- Mg<sub>2</sub>MnAu<sub>3</sub>Sb<sub>3</sub> in #44, double counting: fixed, bands: r2scan, kelvin: 600: r²SCAN+DMFT at 600 K with no U on the anions and a fixed double counting, paramagnetic, with an assumed rate for phonons DMFT resistivity in the paramagnetic state at 600 K 330 uOhm cm
- Ru<sub>3</sub>V<sub>2</sub>O<sub>10</sub> in #136, double counting: fixed, bands: r2scan, kelvin: 600: r²SCAN+DMFT at 600 K with a fixed double counting, paramagnetic, with an assumed rate for phonons (remark: with mostly assumed scattering) DMFT resistivity in the paramagnetic state at 600 K 172 uOhm cm, paramagnetic DMFT Seebeck coefficient at 600 K 14 μV K⁻¹
- SrLaNi₂O₆ in Fm-3m, double counting: following, bands: r2scan, kelvin: 600: r²SCAN+DMFT at 600 K, paramagnetic, with an assumed rate for phonons (remark: with mostly assumed scattering) DMFT resistivity in the paramagnetic state at 600 K 71 uOhm cm
- NiPtO2 in R-3m, u: 6.0, double counting: following, bands: r2scan, kelvin: 600: r²SCAN+DMFT at 600 K with U = 6 eV, paramagnetic, with an assumed rate for phonons (remark: with mostly assumed scattering) DMFT resistivity in the paramagnetic state at 600 K 24 uOhm cm, paramagnetic DMFT Seebeck coefficient at 600 K 1 μV K⁻¹